Calculated properties

| formula | space group | method | centre of the most intense infrared absorption band [cm⁻¹] | IR intensity of the most intense mode [km/mol] | ΣI_IR [km/mol] | highest polar LO phonon frequency [cm⁻¹] |
|---|---|---|---|---|---|---|
| betaII-Li2ZnSiO4 | - | r²SCAN | 870 | 851 | 4341 | 993 |
| rhombohedral MgHfO3 | R3c | r²SCAN | 408 | 1116 | 4693 | 745 |